Computed values

- NaLiTe (P4/nmm): HSE06 hybrid DFT computed bandgap energy 3.12 eV